Simulation summary

Q: What does DD-r²SCANH give for Sc<sub>2</sub>PSbO<sub>8</sub> [Cmmm]?
A: The theoretical E<sub>gap</sub> is 3.71 eV.

Q: What does evGW0@PBEsol give for SrCaS4 [C2/m]?
A: The theoretical E<sub>gap</sub> is 2.30 eV.